DFT results

zeta-Ta<sub>4</sub>C<sub>3</sub> [R-3m] by r²SCAN -> phonon-limited resistivity at 300 K 22.4 μΩ cm; vs experimental value: TaC0.75 (alloy, γ, Fm-3m): resistivity 110.8 μΩ cm
cubic Ba<sub>3</sub>BiO [Pm-3m] by r²SCAN -> phonon-limited resistivity at 300 K 42.3 μΩ cm
tetragonal Zr<sub>5</sub>Te<sub>4</sub> [I4/m] by GGA-PBEsol -> phonon-limited resistivity at 300 K 67.7 μΩ cm
Zr2TaC3 [C2/m] by r²SCAN -> phonon-limited resistivity at 300 K 17.6 μΩ cm
Cu4Te5S [Pmmn] by r²SCAN -> phonon-limited resistivity at 300 K 102.6 μΩ cm
La2CuGa [Amm2] by r²SCAN -> phonon-limited resistivity at 300 K 82.4 μΩ cm
monoclinic Sc<sub>5</sub>HfN<sub>5</sub> [C2/m] by GGA-PBEsol -> phonon-limited resistivity at 300 K 17.7 μΩ cm
ZrNbC2 [R-3m] by r²SCAN -> phonon-limited resistivity at 300 K 22.8 μΩ cm; vs experimental value: Zr0.5Nb0.5C (alloy, Fm-3m): resistivity 68 μΩ cm (before irradiation)
monoclinic Tb<sub>5</sub>BiTe<sub>5</sub> [C2/m] by r²SCAN -> phonon-limited resistivity at 300 K 35.1 μΩ cm
hexagonal Nb<sub>3</sub>GaC<sub>2</sub> [P6<sub>3</sub>/mmc] by GGA-PBEsol -> phonon-limited resistivity at 300 K 47.1 μΩ cm
tetragonal BaMg<sub>2</sub>Pb<sub>2</sub> [P4/nmm] by r²SCAN -> phonon-limited resistivity at 300 K 23.2 μΩ cm
orthorhombic Nd<sub>2</sub>Co<sub>3</sub>Al<sub>9</sub> [Cmcm] by r²SCAN -> phonon-limited resistivity at 300 K 51.1 μΩ cm
cubic YZr<sub>3</sub>N<sub>4</sub> [Pm-3m] by r²SCAN -> phonon-limited resistivity at 300 K 16.9 μΩ cm
La2Rh4In3 [Cmce] by r²SCAN -> phonon-limited resistivity at 300 K 81.8 μΩ cm
orthorhombic YPd<sub>4</sub> [Imma] by r²SCAN -> phonon-limited resistivity at 300 K 15.4 μΩ cm
orthorhombic YPd [Pnma] by r²SCAN -> phonon-limited resistivity at 300 K 26.8 μΩ cm
tetragonal CaPt<sub>4</sub>Si<sub>2</sub> [P4<sub>2</sub>/mnm] by r²SCAN -> phonon-limited resistivity at 300 K 31.0 μΩ cm
orthorhombic Sr<sub>2</sub>Pt<sub>2</sub>Cu [Immm] by r²SCAN -> phonon-limited resistivity at 300 K 12.8 μΩ cm
monoclinic SrAg<sub>2</sub>In<sub>3</sub> [C2/m] by r²SCAN -> phonon-limited resistivity at 300 K 26.5 μΩ cm